Calculated properties

Q: What does DFT-PBEsol give for the band of the Mo-S stretch of SH bonded to Mo (mixed with the Mo-Cl stretch of Cl bonded to Mo; one mode per cell) at the reacting site after the step O-MoCl4* + H2S → O-MoCl3(SH)* + HCl (earlier: MoCl5 binds at O-H and loses Cl as HCl) on α-cristobalite SiO2(101) with 4.9 single silanols per nm² (1.6 nm² cell) (remark: not checked against measurements; the product may have lower forms)?
A: The IR band intensity per simulation cell (electric field along the surface normal) is 1.3 km/mol.